| formula | system | method | remark | result |
|---|---|---|---|---|
| In-Ga-Zn oxide (amorphous, 1:4:1 metal atomic ratio) | Ga atom (neighbours O at 1.85, 1.86, 1.86 and 2.00 Å; nearest metal In at 3.15 Å; 2.04 Å from the defect) at an O vacancy (charge +1; the missing O was bonded to 3 Ga; nearest metals Ga at 1.8 Å, Ga at 2.0 Å, Ga at 2.2 Å, Zn at 2.9 Å and Ga at 2.9 Å) | HSE06 on r2SCAN geometries | a learned potential made the glass; it may ionize in a larger cell; this form is never the stable one in HSE06 | site-projected s spin magnetisation (PAW sphere) 0.008 electrons; n_p↑ − n_p↓ within the atomic PAW sphere 0.004 electrons; local d spin magnetization in the PAW sphere 0.001 electrons |
| InGaZnO4 (amorphous, low density, 4.75 g/cm³) | O atom (neighbours Ga at 1.82 Å (which has 4 O), Zn at 1.95 Å (4 O), In at 2.08 Å (5 O); 3.28 Å from the defect) at an O vacancy (charge +1; the missing O was bonded to 2 In, 1 Ga and 1 Zn; nearest metals Ga at 2.1 Å, In at 2.1 Å, Zn at 2.6 Å, In at 2.6 Å and Zn at 3.5 Å) | r2SCAN | a learned potential made the glass; this form is never the stable one in HSE06 | site-projected s spin magnetisation (PAW sphere) 0.007 electrons; n_p↑ − n_p↓ within the atomic PAW sphere 0.036 electrons |
| In-Ga-Zn oxide (amorphous, 1:1:2 metal atomic ratio) | Ga atom (neighbours O at 1.80, 1.83 and 1.87 Å; nearest metal Zn at 2.75 Å; 1.88 Å from the defect) with the most spin in its sphere at an O vacancy (charge +1; the missing O was bonded to 1 In, 1 Ga and 2 Zn; nearest metals Zn at 1.8 Å, Ga at 1.9 Å, In at 2.2 Å, Zn at 2.4 Å and In at 3.4 Å) | r2SCAN | a learned potential made the glass; it may ionize in a larger cell; this form is never the stable one in HSE06 | site-projected s spin magnetisation (PAW sphere) 0.049 electrons; n_p↑ − n_p↓ within the atomic PAW sphere 0.071 electrons; local d spin magnetization in the PAW sphere 0.013 electrons |
| amorphous Ga2O3 | O atom (neighbours Ga at 1.88 Å (which has 4 O), Ga at 1.89 Å (4 O), Ga at 2.09 Å (4 O); 2.35 Å from the defect) at an O vacancy holding one H (charge 0; as H on metal; the missing O was bonded to 3 Ga; nearest metals Ga at 1.8 Å, Ga at 1.8 Å, Ga at 2.5 Å, Ga at 3.1 Å and Ga at 3.4 Å) | r2SCAN | a learned potential made the glass; this form is never the stable one in HSE06 | site-projected s spin magnetisation (PAW sphere) 0.009 electrons; n_p↑ − n_p↓ within the atomic PAW sphere 0.049 electrons |